First-principles data

an isolated slab with 6 metal-atom layers built from bulk antipolar Pbca Hf0.5Zr0.5O2 in the (100) orientation (10.0 x 5.2 x 5.1 Å reference cell for hkl, interleaved Hf and Zr planes, top and bottom surfaces each with 4 H2O adsorbed per 27 Å² cell) was studied in r2SCAN on r2SCAN+rVV10 geometries (remark: not checked against measurements; some molecules are loosely bound and turn easily; sensitive to the arrangement of H), where its magnitude of the difference between its faces' vacuum levels equals 0.01 eV. a free-standing (01-11) film of 6 cation layers cut from hexagonal (P-3m1) La2O3 (3.9 × 3.9 × 6.1 Å cell setting, 2×1 lateral supercell, uptake of 3 H2O per 55 Å² of each surface) was studied in r2SCAN+rVV10 (remark: not checked against measurements; sensitive to the arrangement of H), where its magnitude of the difference between its faces' vacuum levels equals 0.00 eV and its change in ionisation energy from the bare film (from the bulk band edge, mean of both faces) equals 0.25 eV. a free-standing (110) slab of tetragonal (P42/nmc) ZrO2 with 6 cation layers (top and bottom surfaces each with 2 H2O added per 26 Å², Miller indices of the 3.6 × 3.6 × 5.2 Å cell) was studied in r2SCAN on r2SCAN+rVV10 geometries (remark: not checked against measurements; sensitive to the arrangement of H), where its magnitude of the difference between its faces' vacuum levels equals 0.01 eV. Within PBEsol on r2SCAN+rVV10 geometries, a free-standing (110) film of 8 cation layers cut from polar orthorhombic (Pca21) HfO2 (polar axis c, with 4 H2O taken up on each face per 36 Å² cell) (remark: not checked against measurements; some molecules are loosely bound and turn easily; sensitive to the arrangement of H) is found to have a magnitude of the difference between its faces' vacuum levels of 0.01 eV. Within r2SCAN+rVV10, a free-standing (100) film of 6 cation layers cut from cubic (fluorite, Fm-3m) CeO2 (with 1 NH3 taken up on each face per 29 Å² cell) (remark: not checked against measurements; sensitive to the arrangement of H) is found to have a magnitude of the difference between its faces' vacuum levels of 0.00 eV and a change in ionisation energy from the bare film (from the bulk band edge, mean of both faces) of -1.19 eV. an isolated slab of 6 cation layers cut parallel to the (100) plane of β-Ga2O3 (space group C2/m) (12.2 × 3.0 × 5.8 Å cell setting, 2×1 lateral supercell, uptake of 1 NH3 per 35 Å² of each surface) was studied in r2SCAN+rVV10 (remark: not checked against measurements; sensitive to the arrangement of H), where its magnitude of the difference between its faces' vacuum levels equals 0.00 eV and its change in ionisation energy from the bare film (from the bulk band edge, mean of both faces) equals -2.64 eV. a free-standing (112) film of 6 cation layers cut from anatase (I41/amd) TiO2 (with 4 H2O taken up on each face per 29 Å² cell) was studied in r2SCAN+rVV10 (remark: not checked against measurements; some molecules are loosely bound and turn easily; sensitive to the arrangement of H), where its magnitude of the difference between its faces' vacuum levels equals 0.00 eV and its change in ionisation energy from the bare film (from the bulk band edge, mean of both faces) equals -0.90 eV. a free-standing (100) film of 8 cation layers cut from rock salt (Fm-3m) MgO (2×2 cell, with 4 HF taken up on each face per 35 Å² cell) was studied in LDA on r2SCAN+rVV10 geometries (remark: not checked against measurements; it may have no barrier to the lower form; sensitive to the arrangement of H; only metastable), where its magnitude of the difference between its faces' vacuum levels equals 2.25 eV.